Calculated properties

MoInO4 in P21/c, (001) face, terminated by O over O and Mo
functional: r2SCAN+U
isotropic surface stress f (tensile positive): 0.3 N/m

MgBaSi in P4/nmm, (100) face, terminated by MgBaSi over MgBaSi
functional: r²SCAN
isotropic surface stress f (tensile positive): 0.3 N/m

In2RhLa in Cmcm, (010) face, terminated by La over 2 In
functional: r²SCAN
isotropic surface stress f (tensile positive): 1.8 N/m

Fe4MnB2P in I4/mcm, (101) face, terminated by half a layer of P over Fe
functional: r²SCAN
isotropic surface stress f (tensile positive): 2.0 N/m

Sn3Ba2O8 in C2/m, (100) face, terminated by Ba over O
functional: r²SCAN
isotropic surface stress f (tensile positive): 0.1 N/m

ordered HgTe0.25S0.75 in Pmn21, (110) face, terminated by HgS over Hg
functional: r2SCAN+rVV10
isotropic surface stress f (tensile positive): -0.1 N/m

TbRbS2 in R-3m, (0001) face, terminated by half a layer of Rb over S
functional: r2SCAN+rVV10
isotropic surface stress f (tensile positive): 0.0 N/m

SbTe2Se6 in C2/m, (10-1) face, terminated by Se over Se, Te, Se and Sb
functional: r2SCAN+rVV10
isotropic surface stress f (tensile positive): 0.2 N/m

InLa3O3 in C2/m, (010) face, terminated by InLa3O3 over InLa3O3
functional: r²SCAN
isotropic surface stress f (tensile positive): -0.1 N/m

Ti4Fe5Al in P4/mmm, (101) surface, ending in TiFe over TiFe and FeAl
functional: r²SCAN
isotropic surface stress f (tensile positive): 1.8 N/m

Ba2PdAs2O8 in C2/m, (001) face, terminated by O over O and Ba
functional: r²SCAN
isotropic surface stress f (tensile positive): 0.7 N/m

IrAgSr2O6 in P-1, (100) face, terminated by O over O and O
functional: r²SCAN
isotropic surface stress f (tensile positive): 1.1 N/m

TlSe-type In0.5Ga0.5Se, (321) face, terminated by Se over InGa
functional: r2SCAN+rVV10
isotropic surface stress f (tensile positive): 0.1 N/m

LaMgPt in P-62m, (10-10) surface, ending in La over Pt
functional: r²SCAN
isotropic surface stress f (tensile positive): 0.5 N/m

Al2Ca3Si2 in Immm, (011) face, terminated by half a layer of Ca over Ca and Si
functional: r²SCAN
isotropic surface stress f (tensile positive): 0.2 N/m

Fe4Al3Ge in P4/mmm, (100) surface, ending in half a plane of Fe over Al3Ge
functional: r²SCAN
isotropic surface stress f (tensile positive): 1.2 N/m

Na2Zn(OH)4 in P21/c, (001) surface, ending in H (out of OH) over O, H, Na, O (out of OH) and Zn
functional: r²SCAN
isotropic surface stress f (tensile positive): 0.1 N/m

cubic GeTe in Fm-3m, (110) face, terminated by GeTe over GeTe
functional: r2SCAN+rVV10
isotropic surface stress f (tensile positive): 0.2 N/m

L10 IrTi, (101) face, terminated by IrTi over IrTi
functional: r²SCAN
isotropic surface stress f (tensile positive): 3.3 N/m

BiCuCa in P63/mmc, (10-12) face, terminated by CuBi over 2 Ca
functional: r2SCAN+rVV10
isotropic surface stress f (tensile positive): 1.0 N/m

Co4Pt in I4/m, (121) surface, ending in Co4Pt over Co4Pt
functional: r²SCAN
isotropic surface stress f (tensile positive): 2.5 N/m

SrRh2 in Fd-3m, (100) surface, ending in half a plane of Rh over Sr
functional: r²SCAN
isotropic surface stress f (tensile positive): 1.7 N/m

CdK4Cl6 in R-3c, (11-20) face, terminated by 2 K over 2 Cl
functional: r2SCAN+rVV10
isotropic surface stress f (tensile positive): 0.0 N/m

AgScCr2O8·2H2O in P-1, (001) surface, ending in half a plane of Ag over O
functional: r²SCAN
isotropic surface stress f (tensile positive): 0.1 N/m

Zr2TiC3 in P-3m1, (10-12) surface, ending in Zr2TiC3 over Zr2TiC3
functional: r²SCAN
isotropic surface stress f (tensile positive): 3.2 N/m

HgKSbS3 in C2/c, (11-3) face, terminated by half a layer of K over S
functional: r2SCAN+rVV10
isotropic surface stress f (tensile positive): 0.2 N/m

Ba2AgAu4Sb3 in P-4m2, (112) surface, ending in AuSb over Ba2AgAu2Sb
functional: r2SCAN+rVV10
isotropic surface stress f (tensile positive): 0.6 N/m

Pd2LaGe2 in I4/mmm, (001) face, terminated by half a layer of La over Ge
functional: r²SCAN
isotropic surface stress f (tensile positive): 1.0 N/m

FeMoV4 in P4/mmm, (100) face, terminated by half a layer of V2Fe over V2Mo
functional: r²SCAN
isotropic surface stress f (tensile positive): 1.5 N/m

Al2La2I in P63/mmc, (10-11) face, terminated by La over Al
functional: r2SCAN+rVV10
isotropic surface stress f (tensile positive): 0.7 N/m

Na2YMoO8P in Ibca, (001) face, terminated by 2 O over Mo
functional: r²SCAN
isotropic surface stress f (tensile positive): 0.0 N/m

Pd2Ag in I4/mmm, (101) surface, ending in half a plane of Ag over Pd
functional: r²SCAN
isotropic surface stress f (tensile positive): 1.3 N/m